First-principles data

clean (110) facet of W, reaction C8H20NSi* → CH2* + C7H18NSi* at a full inhibitor layer of butyl(dimethylamino)dimethylsilane (bound by SiMe2(nBu)(NMe2) → SiC8H20N* + ½ H2; 2.0 per nm²), 1.48 nm² cell | transition-state theory on rev-vdW-DF2//r2SCAN+rVV10 (remark: r2SCAN+rVV10 missed its lab check on layers' densities and losses; the products may lie far above their lowest places; with estimated vibrations) | log10 of the backward rate constant (s⁻¹) at 250 °C: 3.8
bare Ru(0001), reaction C7H18NSi* + H2 → SiMe3(NEt2) + H* at a full inhibitor layer of (diethylamino)trimethylsilane (bound by SiMe3(NEt2) → SiC7H18N* + ½ H2; 1.9 per nm²), 1.57 nm² cell | optB88-vdW//r2SCAN+rVV10 (remark: r2SCAN+rVV10 missed its lab check on layers' densities and losses) | E(adsorbed products) − E(separated reactants): -0.47 eV
OCH3-covered SiO2(101) in the α-cristobalite phase with an areal density of 4.9 OCH3/nm², Mo(CO)6 adsorbed, 1.63 nm² cell, gas at 10 Pa | transition-state theory on optB88-vdW//r2SCAN+rVV10 (remark: not checked against measurements; a lower, reacted state exists) | log10 θ_mol,eq (fractional, non-reactive) at 250 °C: -7.7
OH-terminated monoclinic HfO2(-111) (2.3 terminal and 2.3 bridging OH nm⁻²), reaction O-H* + MoCl5 → O-MoCl4* + HCl (with that O pulled off the surface), 1.31 nm² cell | HSE06-D3(BJ)//r2SCAN+rVV10 (remark: not checked against measurements; other bonds change too) | E(adsorbed products) − E(separated reactants): -3.62 eV | E(separated products) − E(separated reactants): -3.15 eV | desorption energy E_des of the gas-phase product: 0.46 eV
TiN(111) terminated by a full O overlayer where the next N plane would sit, with one H per three O, dimethylbis(methylcyclopentadienyl)hafnium adsorbed, 1.62 nm² cell | rev-vdW-DF2//r2SCAN+rVV10 (remark: not checked against measurements) | molecular ΔE_ads (negative for binding): -0.92 eV
clean (110) facet of Mo, reaction [O]* + Mo(cht)(CO)3 → [O]Mo(cht)(CO)2* + CO (Mo(cht)(CO)3 = tricarbonyl(cycloheptatriene)molybdenum) at a full inhibitor layer of acetic acid (bound by AcOH → C2H3O* + O* + ½ H2; 3.9 per nm²), 1.54 nm² cell, gas at 10 Pa | transition-state theory on optB88-vdW//r2SCAN+rVV10 (remark: not checked against measurements; a spectator ligand has slipped on or left its metal; with estimated vibrations) | Arrhenius activation energy for desorption of the gaseous product at 250 °C: 0.96 eV | decadic logarithm of the rate constant for release of the gaseous product from the surface in s⁻¹ at 250 °C: 8.8
bare Cu(111), reaction HfCp(NMe2)3 → C11H22HfN3* + H* (by C-H scission; HfCp(NMe2)3 = (cyclopentadienyl)tris(dimethylamido)hafnium) at a full inhibitor layer of thiophene (bound by thiophene → C4H3S* + ½ H2; 4.7 per nm²), 1.48 nm² cell, gas at 10 Pa | transition-state theory on optB88-vdW//r2SCAN+rVV10 (remark: not checked against measurements; a product has no bond to the surface, and might desorb; with estimated vibrations) | log10 of the backward rate constant (s⁻¹) at 250 °C: 5.8